Mg2La2Sb2O in I4/mmm | DFT-PBEsol | ΔHf -1.4 eV per atom
LuNiGa₅ in P4/mmm, #123, +3% biaxial strain parallel to (001) | DFT-r2SCAN | unit cell dimension a 4.312 Å | c lattice constant 6.499 Å | mass density 8.000 g/cm³ | mean nearest-neighbour distance 2.625 Å | shortest bond length from Ni to its first coordination sphere 2.507 Å | distance from Ni to its farthest first-shell neighbor 2.507 Å